clean (100)-oriented TiN surface, reaction MoOCl4 → MoOCl3* + Cl* at a full inhibitor layer of aniline (bound by aniline → C6H6N* + ½ H2; 4.5 per nm²), 1.78 nm² supercell | rev-vdW-DF2//r2SCAN+rVV10 (remark: not checked against measurements; an unconfirmed saddle; the top may be a constrained point on the way into the layer) | saddle-point energy relative to the isolated reactants 0.06 eV | change in transition-state energy due to the inhibitor (inhibited − uninhibited, most favorable site on each) 4.52 eV
reaction MoCp2Cl* + Al(CH3)3Cl* → Mo(CH3)Cp2Cl* + Al(CH3)2Cl* on Mo(110) | harmonic transition-state theory on rev-vdW-DF2 (remark: this method missed its lab check on barriers; close to its periodic image, so may depend on the cell's size; the barrier may be far too high, as the path may not begin at the reactant's lowest pose; only an estimate, as no saddle converged) | log10 of the backward rate constant in site⁻¹ s⁻¹ at 300 °C and unit coverages -14.8